Simulation summary

[LDA] intermetallic Co2Cu in I4/mcm: magnetic moment = 1.08 μB per atom
[PBEsol] Sr2FeTeO6 in Fm-3m: magnetic moment = 0.41 μB per atom